Computed values

## Sr2TiSnO6 (space group Fm-3m)
RPA@r²SCAN results
remark: doubtful: the cell and its end members may not have kept one structure
alloy formation enthalpy from the Pm-3m parent compounds SrTiO3 and SrSnO3: -5.031 meV atom⁻¹